Computed values

revPBE predicts that ordered ZnS₀.₇₅Te₀.₂₅ (Cm, #8) has a computed lowest direct band-gap energy E_dir of 0.843 eV.